Simulation summary

With DFT-PBEsol, we obtain for a neutral C vacancy in YbC6 in P63/mmc (56-atom cell) (remark: doubtful) a DOS near E_F (about ±0.4 eV) of 0.412 states/eV per atom.